DFT results

HSE06 run on near-interface Ge vacancy in SiO2/Si0.5Ge0.5(001) (Si0.5Ge0.5 pseudomorphic to Si), 2.1 Å into the Si0.5Ge0.5 from interface 1, at a site bonded to 2 Ge + 2 Si (remark: one site in one model; the defect moves or rebonds away from this site; includes a wider rearrangement of the stack; the carrier is trapped on other atoms nearby; its rebonding leaves an atom further out short of a bond; this method missed its lab check) finished: transition level above valence band of Si0.5Ge0.5 (0/-1) = 0.31 eV, transition level below conduction band of Si0.5Ge0.5 (0/-1) = 0.43 eV, transition level above valence band of amorphous SiO2 (0/-1) = 4.29 eV, transition level below conduction band of amorphous SiO2 (0/-1) = 3.18 eV